r2SCAN with HSE06 band edges run on 3C-SiC [F-43m], Er on C's site, with chemical potentials relative to the elements of 0 eV for Er and 0 eV for C (remark: not converged with the cell's size; the defect may not keep this charge in a larger cell; the guest's 4f shell is frozen; not checked against measurements) finished: formation energy at the VBM for charge state -1 = 13.04 eV
r2SCAN with HSE06 band edges run on cubic ordered Mg₀.₂₅Zn₀.₇₅Se [#215], scandium-for-zinc substitution, ordered alloy, under the most favorable growth conditions for the defect, Δμ_Sc = -2.4 eV and Δμ_Zn = 0 eV relative to the elemental phases (remark: not checked against measurements) finished: formation energy at the VBM for charge state +1 = -0.82 eV, formation energy at the VBM for charge state -1 = 4.83 eV, formation energy for E_F in the middle of the band gap = 0.50 eV